Compound	Symmetry	Case	Theory	Thermopower at 900 K for a doping level of 1e+18 cm⁻³ [uV/K]	Thermopower at 900 K for a doping level of 1e+19 cm⁻³ [uV/K]	Thermopower at 900 K for a doping level of 1e+20 cm⁻³ [uV/K]	Thermopower at 900 K for a doping level of 1e+21 cm⁻³ [uV/K]
NbLu$_{3}$O$_{7}$	P-1, #2	holes	r2SCAN + SOC	800	602	404	208